DFT results

CH3CH2OH* dissociation to CH3CHOH* + H* on O/Ru(0001) with 9.8 O atoms/nm² (1.02 nm² of surface per periodic cell) was studied in RPBE//rev-vdW-DF2 (remark: the barrier may be too high, as the path starts above the reactants' lowest state; any barrier to entering the layer is left out), where its transition-state energy relative to the gas-phase reactant equals 1.17 eV.
Within r²SCAN+rVV10//rev-vdW-DF2, the reaction MoO2(acac)2* → MoO2(acac)* + acac* on Mo(110) precovered with 9.1 NH per nm² (1.75 nm² cell, acac: acetylacetonate) (remark: the same calculation in rev-vdW-DF2 missed its lab check on clean surfaces' barriers; the layer has a lower arrangement that the search missed; the barrier may be too high, as the path starts above the reactants' lowest state; the layer rearranges into a higher form than its reference, and a lower one may exist; any barrier to entering the layer is left out; only an estimate, as no saddle converged) is found to have a transition-state energy relative to the gas-phase reactant of -2.99 eV.